Simulation summary

compound	case	theory	remark	result
ZB gallium(III) arsenide	silver at an interstitial site, charge +1	r2SCAN	such values missed their lab check; one k-point can split like atoms by about 0.3 eV	initial-state As 3d binding-energy shift from the perfect crystal (mean over 6 atoms 2.9 Å from the defect's centre) 0.33 eV
cubic aluminium arsenide	zinc atom occupying an aluminum lattice site, charge -1	r2SCAN	such values missed their lab check; one k-point can split like atoms by about 0.3 eV	initial-state As 3d binding-energy shift from the perfect crystal (mean over 4 atoms 2.5 Å from the defect's centre) -0.61 eV